Calculated properties

| formula | symmetry | method | remark | energy of mixing from Ga3AlO6 and In3AlO6 in the Cm structure [meV/atom] |
|---|---|---|---|---|
| In2GaAlO6 | Cm | GGA-PBE | doubtful: the cell and its end members may not have kept one structure | 20.40 |